crystal; symmetry; case; method; remark; result
CaRuO4; I41, No. 80; neutral vacancy on the Ca sublattice, supercell size: 24 atoms; PBEsol+DMFT; -; "largest persistent d-electron local moment in the paramagnet 0.931 Bohr magnetons; maximum short-time (τ = 0) d-shell moment 1.820 Bohr magnetons"
Ti6Sn2O(0001); P-3m1, No. 164; 9.4-Å-thick slab; PBEsol+DMFT; -; "largest persistent d-electron local moment in the paramagnet 0.500 Bohr magnetons; maximum short-time (τ = 0) d-shell moment 1.727 Bohr magnetons; effective mass enhancement 1.456"
Zr2VFe3; R-3m, No. 166; Sc replacing Zr, 1 of 8 replaced; PBEsol+DMFT; -; "largest persistent d-electron local moment in the paramagnet 0.787 Bohr magnetons; maximum short-time (τ = 0) d-shell moment 1.984 Bohr magnetons"
NiSbO2(001); C2221, No. 20; 9.8-Å-thick slab; PBEsol+DMFT; -; "largest persistent d-electron local moment in the paramagnet 0.985 Bohr magnetons; maximum short-time (τ = 0) d-shell moment 1.134 Bohr magnetons"
Ni3CuS8; R-3, No. 148; neutral vacancy on the S sublattice (next to 3 Ni and 1 S), supercell size: 24 atoms; PBEsol+DMFT; -; "largest persistent d-electron local moment in the paramagnet 0.307 Bohr magnetons; maximum short-time (τ = 0) d-shell moment 1.125 Bohr magnetons"
Nb2Mn3Pt; R-3m, No. 166; -; PBEsol+DMFT; -; "largest persistent d-electron local moment in the paramagnet 0.585 Bohr magnetons; maximum short-time (τ = 0) d-shell moment 2.115 Bohr magnetons"
Mg2Mn2TeSe3; Fmm2, No. 42; -; PBEsol+DMFT; not the ground state; "largest persistent d-electron local moment in the paramagnet 4.803 Bohr magnetons; maximum short-time (τ = 0) d-shell moment 4.823 Bohr magnetons"
TiCoPtAl; R3m; Au substituting for Pt, 1 in 8; PBEsol+DMFT; -; "largest persistent d-electron local moment in the paramagnet 1.086 Bohr magnetons; maximum short-time (τ = 0) d-shell moment 1.598 Bohr magnetons"
Fe3Co2Ni7; C2, No. 5; -; PBEsol+DMFT; -; "largest persistent d-electron local moment in the paramagnet 2.420 Bohr magnetons; maximum short-time (τ = 0) d-shell moment 2.686 Bohr magnetons"
Hf2CrN3(001); Immm, No. 71; 13.8-Å-thick slab; PBEsol+DMFT; -; "largest persistent d-electron local moment in the paramagnet 2.692 Bohr magnetons; maximum short-time (τ = 0) d-shell moment 3.027 Bohr magnetons"
TaNbV10; C2/m; -; PBEsol+DMFT; -; "largest persistent d-electron local moment in the paramagnet 0.368 Bohr magnetons; maximum short-time (τ = 0) d-shell moment 1.914 Bohr magnetons; effective mass enhancement 1.313"
CrRu5Al4(110); P4/mmm, No. 123; 4.2-Å-thick slab; PBEsol+DMFT; -; "largest persistent d-electron local moment in the paramagnet 2.039 Bohr magnetons; maximum short-time (τ = 0) d-shell moment 2.802 Bohr magnetons"
B2 MnPd; Pm-3m; Cd substituting for Pd, 1 in 16; PBEsol+DMFT; not the ground state; "largest persistent d-electron local moment in the paramagnet 3.973 Bohr magnetons; maximum short-time (τ = 0) d-shell moment 4.049 Bohr magnetons"
Pt5Pd; P4/mmm, No. 123; -; PBEsol+DMFT; -; "largest persistent d-electron local moment in the paramagnet 0.079 Bohr magnetons; maximum short-time (τ = 0) d-shell moment 0.747 Bohr magnetons; effective mass enhancement 1.016"
Ta2V3Cu; R-3m, No. 166; -; PBEsol+DMFT; -; "largest persistent d-electron local moment in the paramagnet 0.277 Bohr magnetons; maximum short-time (τ = 0) d-shell moment 1.890 Bohr magnetons; effective mass enhancement 1.191"
ScRh2Si2; I4/mmm, No. 139; -; PBEsol+DMFT; -; "largest persistent d-electron local moment in the paramagnet 0.000 Bohr magnetons; maximum short-time (τ = 0) d-shell moment 1.165 Bohr magnetons; effective mass enhancement 1.036"
L21 TiCo2Al; -; Nb replacing Ti, 1 of 8 replaced; PBEsol+DMFT; -; "largest persistent d-electron local moment in the paramagnet 0.391 Bohr magnetons; maximum short-time (τ = 0) d-shell moment 1.702 Bohr magnetons"
MnAlSi(110); I4mm, No. 107; 10.6-Å-thick slab; PBEsol+DMFT; -; "largest persistent d-electron local moment in the paramagnet 2.333 Bohr magnetons; maximum short-time (τ = 0) d-shell moment 2.839 Bohr magnetons"
CrV2WN4; P-6m2, No. 187; -; PBEsol+DMFT; -; "largest persistent d-electron local moment in the paramagnet 0.539 Bohr magnetons; maximum short-time (τ = 0) d-shell moment 1.976 Bohr magnetons"
MnGa2S2Se2; P1, No. 1; neutral vacancy on the Se sublattice (site 1 of 2), supercell size: 35 atoms; PBEsol+DMFT; -; "largest persistent d-electron local moment in the paramagnet 4.813 Bohr magnetons; maximum short-time (τ = 0) d-shell moment 4.833 Bohr magnetons"
rocksalt SnTe; Fm-3m, No. 225; Ni replacing Sn, 1 of 16 replaced; PBEsol+DMFT; -; "largest persistent d-electron local moment in the paramagnet 0.011 Bohr magnetons; maximum short-time (τ = 0) d-shell moment 0.499 Bohr magnetons"
rock-salt CrN; Fm-3m; Mg substituting for Cr, 1 in 16; PBEsol+DMFT; not the ground state; "largest persistent d-electron local moment in the paramagnet 2.591 Bohr magnetons; maximum short-time (τ = 0) d-shell moment 2.866 Bohr magnetons"
MnFe; P-6m2; (11-20) surface, 4.9 Å film; PBEsol+DMFT; -; "largest persistent d-electron local moment in the paramagnet 3.101 Bohr magnetons; maximum short-time (τ = 0) d-shell moment 3.389 Bohr magnetons"
Sn6SiO8; F-43m, No. 216; Mn replacing Sn, 16.7% Mn-doped; PBEsol+DMFT; -; "largest persistent d-electron local moment in the paramagnet 4.842 Bohr magnetons; maximum short-time (τ = 0) d-shell moment 4.858 Bohr magnetons"